Formula; Space group; Case; Theory; Result
RbKMgH4; I4mm; at 10 GPa; PBEsol+D4; theoretical minimum direct band gap 3.609 eV
MgHg2ZnTe4; R3m; -; hybrid DFT (HSE06); theoretical energy band gap 0.74 eV
MgZn3Se3Te; Amm2; -3% biaxial strain in the (001) plane; DFT (r2SCAN); volume per atom 24.4 Å3/atom
In2Al2PBi3; P3m1; -; DFT-PBEsol; K0 44 GPa